Calculated properties

According to r2SCAN, ScInO3 in R-3 has an E_hull of 37 meV per atom, a cohesive energy per atom of 5.81 eV per atom and a density of 5.65 g/cc. According to r2SCAN, Ag4TeO5 in C2/c has an E_hull of 10 meV per atom, a cohesive energy per atom of 3.34 eV per atom, a density of 7.75 g/cc and a ΔE_f with SOC of -0.531 eV per atom.